In4AlGaN6 (Pm), +1% uniaxial strain along [100] / DFT-r2SCAN / energy relative to the unstrained structure 0.833 meV/atom / uniaxial stress (+ tensile, − compressive) 1.937 GPa
AlB3N3As (Pm) / SevenNet-l3i5 (machine-learned potential) / lowest optical phonon frequency at Γ (imaginary shown as negative) 98.44 cm⁻¹